crystal & symmetry & functional & electronic permittivity by r2SCAN & observed \\
\hline
TiSi2O6 & C2/c & r2SCAN meta-GGA & 3.38 & - \\
SrAgTeF & No. 129 & r2SCAN meta-GGA & 5.70 & - \\
Rb2Zn2ThSeS4 & Cmcm & r2SCAN meta-GGA & 4.40 & - \\
molybdic oxide & No. 122 & r2SCAN meta-GGA & 4.75 & MoO3 (Pnma): electronic permittivity 5.7 \\
Ti2GeO6 & Pbcn & r2SCAN meta-GGA & 5.91 & - \\
(SF6)(F2) & C2/c & r2SCAN meta-GGA & 1.82 & - \\
NaLiBe3O4 & I41/a & r2SCAN meta-GGA & 2.76 & - \\
Zr$_3$Ti$_6$SbO$_{20}$ & No. 3 & r2SCAN meta-GGA & 6.14 & - \\
Zr$_2$SnO$_6$ & No. 136 & r2SCAN meta-GGA & 4.44 & - \\
BaHSi$_2$B$_2$O$_8$F & No. 8 & r2SCAN meta-GGA & 2.75 & - \\
silicon dioxide & No. 19 & r2SCAN meta-GGA & 2.14 & SiO2 (α-quartz, P3121): electronic permittivity 2.4 \\
MgZn$_2$Te$_3$ & No. 119 & r2SCAN meta-GGA & 6.73 & - \\
Ga4Sb2O9 & Pbam & r2SCAN meta-GGA & 4.10 & - \\
Cu$_3$PSe$_3$S & No. 31 & r2SCAN meta-GGA & 10.90 & - \\
Cs$_2$Rb$_3$Sr$_2$Ta$_2$O$_8$F$_3$ & No. 2 & r2SCAN meta-GGA & 2.37 & - \\
sodalite-type tetracalcium trialuminate & - & r2SCAN meta-GGA & 2.60 & - \\
NbReO6 & P21/m & r2SCAN meta-GGA & 5.82 & - \\
CsAsO$_3$ & No. 14 & r2SCAN meta-GGA & 2.67 & - \\
AlBr & F-43m & r2SCAN meta-GGA & 4.27 & - \\
Rb$_6$Mg$_5$Br$_2$Cl$_{14}$ & No. 107 & r2SCAN meta-GGA & 2.70 & - \\
Li$_4$Sr$_4$Ga$_3$AlN$_8$ & No. 6 & r2SCAN meta-GGA & 5.40 & - \\
Si$_2$P$_2$H$_7$ & No. 2 & r2SCAN meta-GGA & 3.24 & - \\
barium tetragermanate & No. 150 & r2SCAN meta-GGA & 3.24 & - \\
BeSi$_2$C$_3$ & No. 194 & r2SCAN meta-GGA & 7.04 & - \\